DFT results

1. ruthenium in #194, interstitial N paired with Cu substituting for Ru, 96 atoms in the defect-free supercell: RPBE on rescaled r2SCAN geometries (remark: not checked against measurements; only an order of magnitude, with no vibrational entropy) log10 of the equilibrium pairing constant (the pairs' concentration over the product of the lone atoms', all per host atom, in dilute solution at 100 °C) 4.4, log10 of the equilibrium pairing constant (the pairs' concentration over the product of the lone atoms', all per host atom, in dilute solution at 400 °C) 2.9